Crystal, Case, Method, Remark, Lattice contribution to the thermal conductivity at 300 K with 1 × 10¹⁷ defects per cm³ [W/mK], "Lattice thermal conductivity κ_L (300 K, 1e18 defects/cm³) [W/mK]", Lattice thermal conductivity at 300 K for a defect concentration of 1 × 10¹⁹ cm⁻³ [W/mK], Lattice heat conductivity for 1 × 10²⁰ defects per cubic centimetre at 300 K [W/mK]
3C-silicon carbide, "I substitutional on C, charge +1, no free-carrier scattering", PBEsol (partly with r2SCAN force constants) + T-matrix and Boltzmann transport, "the same calculation in r2SCAN missed its lab check on dopants that give free carriers; the defect's scattering is probably a little low; may not be converged in the phonon mesh; from a small supercell, whose images affect the defect strongly", 479, 455, 356, 163